Calculated properties

formula & space group & theory & result \\
\hline
Nb4C2AsP & P-6m2 & DFT-r2SCAN & average net Bader charge per Nb atom 1.52 e; average net Bader charge per C atom -1.86 e; average net Bader charge per As atom -1.11 e; average net Bader charge per P atom -1.27 e \\
Ni$_{9}$Se$_{8}$ & Fm-3m & DFT-r2SCAN & net magnetization 0.23 μ_B/atom \\
Tl$_{2}$CaTa$_{2}$O$_{7}$ & C2/m & r2SCAN+rVV10 & effective mass of holes at 2° to the bc-plane normal 1.0 m0; hole effective mass along [010] 1.2 m0; hole mass 2° off the c-axis 1.8 m0 \\
Zr$_{4}$PdAu & Cmmm & DFT-r2SCAN & calculated energy gap including spin-orbit interaction 0.00 eV \\
Cs3NaU2S6 & C2/m & r2SCAN+rVV10 & occupied S 3p band centre relative to E$_{F}$ -3.00 eV \\
RbNaBeBr4 & P21/m & r2SCAN+rVV10 shifted to the HSE06 gap & static refractive index n(0) 1.72; electronic dielectric constant 2.97; optical constant n at 589 nm 1.75; long-wavelength Δn 0.008; 589 nm birefringence 0.009; Abbe no. 40 \\
Ba$_{2}$Ni$_{4}$CuSi$_{4}$ & C2/m & DFT-r2SCAN & ε$_{2}$ at 0.5 eV excluding the intraband (Drude) term 53; ε$_{2}$ at 0.75 eV excluding the intraband (Drude) term 31; ε$_{2}$ at 1 eV excluding the intraband (Drude) term 22; ε$_{2}$ at 1.25 eV excluding the intraband (Drude) term 16; ε$_{2}$ at 1.5 eV excluding the intraband (Drude) term 15; ε$_{2}$ at 2 eV excluding the intraband (Drude) term 12 \\
RbCdNiCl6 & C2 & r2SCAN+U+rVV10 & CBM effective mass 6.30 m0 \\
Pd$_{15}$P$_{2}$ & R-3 & DFT-r2SCAN & D(E$_{F}$) 0.35 per eV per atom \\
Sr$_{8}$NiAu$_{2}$ & C2/m & DFT-r2SCAN & Ni 3d orbital occupancy per atom 9.2; occupied Ni 3d band centre relative to E$_{F}$ -1.47 eV; Au 5d orbital occupancy per atom 9.9; occupied Au 5d band centre relative to E$_{F}$ -4.80 eV \\
Cu$_{2}$MgMn$_{3}$O$_{8}$ & P4$_{3}$32 & r2SCAN+U shifted to the HSE06 gap & optical absorption coefficient for vertical transitions at a wavelength of 589 nm 60 per μm; limiting efficiency of a 0.5-micrometre-thick solar cell based on the direct absorption spectrum 23.2 % \\
Ca$_{2}$Ni$_{3}$Ga & P6$_{3}$/mmc & DFT-r2SCAN & bulk elastic modulus 90 GPa \\